Calculations on Zn diffusion along the Σ3(112)[1-10] symmetric tilt GB in fcc Rh with RPBE (remark: the same calculation in r2SCAN missed its lab check; may depend on the cell's width) yield an activation energy difference relative to bulk diffusion, along the easiest direction of -1.04 eV and an Ea,gb(min) − Ea,bulk + ΔE_seg of -1.14 eV.